{"formula": "Fe2Co2Zn", "sg": "R-3m", "xc": "DFT (r2SCAN)", "energy above competing phases [meV/atom]": 101, "states at Fermi level [per eV per atom]": 0.50}
{"formula": "KSrUTe3", "sg": "C2/m", "xc": "DFT (PBE)", "volume [Å³/atom]": 37}